At the GGA-PBEsol level, RuNiGe2 (space group P4/mmm) (+1.5% biaxial strain in the (001) plane) shows a density of electronic states g(E) within roughly 0.2 eV on either side of the Fermi level of 0.606 states/eV per atom.
At the rSCAN level, MoP (space group P6̄m2, #187) shows a density of electronic states g(E) within roughly 0.2 eV on either side of the Fermi level of 0.381 states/eV per atom and an average vF of 6.279 10⁵ m/s.
At the GGA-PBE level, rock-salt HfN (space group Fm-3m) (at 20 GPa) shows a density of electronic states g(E) within roughly 0.2 eV on either side of the Fermi level of 0.291 states/eV per atom and an average vF of 11.23 10⁵ m/s.
According to PBE+SOC, A7 Sb (under biaxial strain of -1% in the (0001) plane) (remark: doubtful) has a density of electronic states g(E) within roughly 0.2 eV on either side of the Fermi level of 0.102 states/eV per atom.
At the r²SCAN level, MgSiP₂ (space group P3m1, #156) shows a density of electronic states g(E) within roughly 0.2 eV on either side of the Fermi level of 0.080 states/eV per atom.
At the GGA-PBE level, BaSrBi₂Sb₂ (space group Cm, #8) shows a density of electronic states g(E) within roughly 0.2 eV on either side of the Fermi level of 0.506 states/eV per atom.
According to WC, Ru (pressure: 6 GPa) has a density of electronic states g(E) within roughly 0.2 eV on either side of the Fermi level of 0.768 states/eV per atom and an average vF of 6.796 10⁵ m/s.
According to BLYP, YAu (space group Pm3̄m, #221) (constrained to the YCu lattice) has a density of electronic states g(E) within roughly 0.2 eV on either side of the Fermi level of 0.595 states/eV per atom and an average vF of 6.242 10⁵ m/s.
At the GGA-PBEsol level, Cd₃SeTe₂ (space group P3̄m1, #164) (remark: doubtful) shows a density of electronic states g(E) within roughly 0.2 eV on either side of the Fermi level of 0.352 states/eV per atom.
According to LDA, Al3P2As (space group P-3m1) (+1% biaxial strain in the (0001) plane) has a density of electronic states g(E) within roughly 0.2 eV on either side of the Fermi level of 0.328 states/eV per atom.
According to GGA-PBEsol, MgCuZn (space group Imma, #74) has a density of electronic states g(E) within roughly 0.2 eV on either side of the Fermi level of 0.239 states/eV per atom.
According to GGA-PBE, PtNiGeSi (space group Pm, #6) (under biaxial strain of +2% in the (010) plane) has a density of electronic states g(E) within roughly 0.2 eV on either side of the Fermi level of 0.384 states/eV per atom, a strain energy per atom of 6.584 meV per atom and an average in-plane stress (tensile positive) of 3.621 GPa.